Computed values

At the LAK on r2SCAN geometries level, an O atom (bonded to 1 Ga and 2 Zn; to 2 Ga and 2 Zn without the defect; 2.00 Å from the defect) at an O vacancy holding one H (charge +1; as H on metal; the missing O was bonded to 1 In, 1 Ga and 2 Zn; nearest metals Ga at 2.0 Å, Zn at 2.2 Å, Zn at 2.4 Å, In at 3.0 Å and Ga at 3.1 Å) in amorphous InGaZnO4 (remark: such values missed their lab check; a learned potential made the glass) shows a ¹⁷O NMR quadrupolar coupling parameter C_Q of 4.87 MHz.